First-principles data

ThLaBaTe₃ (space group P3m1, #156) (wavelength: 633, thickness: 10) was studied in r2SCAN, from the optical spectrum, where its intraband plasma energy ħω_p equals 3.21 eV.